Simulation summary

compound; case; functional; result
intermediate (INT) along the aqueous-phase pathway for Si–O bond breaking by the OH⁻ anion in the Si(OH)F2-OSiH3 cluster model of SiO2; "3 further explicit waters, etchant at 1 mol/L, associative path; at this point: adduct"; ωB97M-V/SMD//B3LYP-D4; "Si-O Wiberg bond order (bond to the leaving group) 0.67; central Si atomic charge (IAO) 1.95 e; IAO atomic charge on the departing O atom -1.03 e"
first intermediate in the aqueous cleavage of the Si-O bond of Si(OH)3-OCH3 (a cluster model of deposited SiO2) by HF; "3 further explicit waters, etchant at 1 mol/L, associative path; at this point: adduct"; ωB97M-V/SMD//B3LYP-D4; "Si-O Wiberg bond order (bond to the leaving group) 0.65; central Si atomic charge (IAO) 1.91 e; IAO atomic charge on the departing O atom -0.74 e; Wiberg bond index of the newly formed Si–F bond 0.49"
aqueous Si(OH)-O at a corner of the cube Si8O12, whose other corners bear H; before the bond indicated by the dash is attacked; ωB97M-V/SMD//B3LYP-D4; "Si-O Wiberg bond order (bond to the leaving group) 0.72; central Si atomic charge (IAO) 1.97 e; IAO atomic charge on the departing O atom -1.01 e; HOMO energy -11.339 eV; orbital energy of the possibly diffuse LUMO 0.742 eV"
the intermediate in the aqueous cleavage of the Si-O bond of Si(CH3)(OH)2-OSiH3 (a cluster model of a low-k organosilicate) by water (helped by NH4⁺); "3 further explicit waters, etchant at 1 mol/L, associative path; at this point: adduct"; ωB97M-V/SMD//B3LYP-D4; "Si-O Wiberg bond order (bond to the leaving group) 0.55; central Si atomic charge (IAO) 1.76 e; IAO atomic charge on the departing O atom -1.04 e"
first intermediate in the aqueous cleavage of the Si-O bond of Si(OSiH3)F2-OSiH3 (a cluster model of SiO2) by water (helped by H2PO4⁻); "3 further explicit waters, etchant at 1 mol/L, associative path; at this point: adduct"; ωB97M-V/SMD//B3LYP-D4; "Si-O Wiberg bond order (bond to the leaving group) 0.72; central Si atomic charge (IAO) 1.96 e; IAO atomic charge on the departing O atom -1.01 e"
the first transition state in the aqueous cleavage of the Si-O bond of Si(CH3)(OH)2-OSi(OH)3 (a cluster model of a low-k organosilicate) by F⁻; "3 further explicit waters, etchant at 1 mol/L, associative path; at this point: Si-F forms"; ωB97M-V/SMD//B3LYP-D4; "Si-O Wiberg bond order (bond to the leaving group) 0.68; central Si atomic charge (IAO) 1.82 e; IAO atomic charge on the departing O atom -1.01 e; WBI of the forming Si–F bond 0.26"
intermediate in the aqueous cleavage of the Si-O bond of SiF-O at a corner of the cage Si4O6, whose other corners bear H (a cluster model of SiO2) by F⁻; "3 further explicit waters, etchant at 1 mol/L, associative path; at this point: adduct"; ωB97M-V/SMD//B3LYP-D4; "Si-O Wiberg bond order (bond to the leaving group) 0.51; central Si atomic charge (IAO) 1.96 e; IAO atomic charge on the departing O atom -1.02 e"
first transition state in the aqueous cleavage of the Si-O bond of Si(OH)3-OSiH3 (a cluster model of SiO2) by water (helped by H2PO4⁻); "3 further explicit waters, etchant at 1 mol/L, associative path; at this point: Si-O forms"; ωB97M-V/SMD//B3LYP-D4; "Si-O Wiberg bond order (bond to the leaving group) 0.64; central Si atomic charge (IAO) 1.89 e; IAO atomic charge on the departing O atom -1.03 e; WBI of the forming Si–O bond 0.22"
the transition state in the aqueous cleavage of the Si-O bond of Si(CH3)3-OSiH3 (a cluster model of a low-k organosilicate) by water; "3 further explicit waters, in pure water, direct path with no adduct; at this point: Si-O forms, Si-O breaks and 4 H transfers"; ωB97M-V/SMD//B3LYP-D4; "Si-O Wiberg bond order (bond to the leaving group) 0.06; central Si atomic charge (IAO) 1.55 e; IAO atomic charge on the departing O atom -1.12 e; WBI of the forming Si–O bond 0.51"
the intermediate in the aqueous cleavage of the Si-O bond of Si(OH)2-O in the ring Si(OH)2O(SiH2O)3 (a cluster model of SiO2) by F⁻; "3 further explicit waters, etchant at 1 mol/L, associative path; at this point: adduct"; ωB97M-V/SMD//B3LYP-D4; "Si-O Wiberg bond order (bond to the leaving group) 0.64; central Si atomic charge (IAO) 1.90 e; IAO atomic charge on the departing O atom -1.02 e; Wiberg bond index of the newly formed Si–F bond 0.43"
the second transition state in the aqueous cleavage of the Si-O bond of Si(OH)3-OH by H3PO4; "3 further explicit waters, etchant at 1 mol/L, associative path; at this point: H transfer"; ωB97M-V/SMD//B3LYP-D4; "Si-O Wiberg bond order (bond to the leaving group) 0.48; central Si atomic charge (IAO) 1.89 e; IAO atomic charge on the departing O atom -0.77 e"
first transition state in the aqueous cleavage of the Si-O bond of SiH(OH)2-OSiH3 (a cluster model of hydrogen silsesquioxane) by acid hydrolysis with H3O⁺; "3 further explicit waters, etchant at 1 mol/L, associative path; at this point: Si-O forms and H transfer"; ωB97M-V/SMD//B3LYP-D4; "Si-O Wiberg bond order (bond to the leaving group) 0.46; central Si atomic charge (IAO) 1.64 e; IAO atomic charge on the departing O atom -0.89 e; WBI of the forming Si–O bond 0.36"